First-principles data

HSE06 gives TiPt5P in P4/mmm a softest optical mode frequency at q = 0 (negative if unstable) of 71.18 cm^-1. MACE-MPA-0 (machine-learned potential) gives TaIrPdNi in I-4m2 an elastic stiffness constant C44 of 125.7 GPa, a Poisson's ratio νH in the Hill approximation of 0.314, a longitudinal sound speed in the polycrystalline material of 4.916 km/s, a shear sound speed (polycrystalline) of 2.562 km/s and a θD from elastic constants of 350.6 K. HSE06 predicts that Na2LiZr3Rh3Sn3 in Imm2 has a V/N of 17.4 Å³ per atom. r2SCAN gives In5Ga2Sb3As4 in R3m (-2.4% strain applied along the [0001] axis) a strain-induced change in total energy of 4.969 meV per atom and a σ (uniaxial, tension positive) of -2.225 GPa. PBEsol predicts that RbNaZnS2 in C2/c (shear strain of +5.4% between the [010] and [100] directions) has a static k value of 10.5. SG4 gives Au2CuSn in R3m (-1% (10-10) biaxial strain) (remark: doubtful) a strain-induced change in total energy of 0.877 meV per atom. HSE06+D3(BJ) predicts that SiTe2 in Ibam (at 6 GPa) has a theoretical band-gap energy of 0.00 eV. PBEsol predicts that Ag2InBS4 in I-4 (+3% (001) biaxial strain) has a theoretical minimum vertical band gap of 1.241 eV. HSE06 predicts that Sr2AgCu in R3m (remark: doubtful) has a Fermi-surface average of vF of 5.764 10⁵ m/s. PBEsol+D4 predicts that ordered Cs0.5Rb0.5H in R3m has a θD from elastic constants of 167.7 K. PBEsol gives YAu2Si2 in I4/mmm a V/N of 18.0 Å³ per atom. MVS predicts that CuHg2GaS4 in I-4 has a reciprocal of the direction-averaged inverse hole effective mass of 0.378 mₑ.